Simulation summary

DFT-PBEsol predicts that the (100) facet of In2GaAs3 in I-4m2 (8.4 Å thin film) has an electron affinity χ of 4.05 eV.
In experiments on In2O3 (Ia-3), the electron affinity is 4.3 eV. r2SCAN+D3(BJ) predicts that the (100) facet of In2O3 in C2/m (17.4 Å thin film) has an electron affinity χ of 5.25 eV.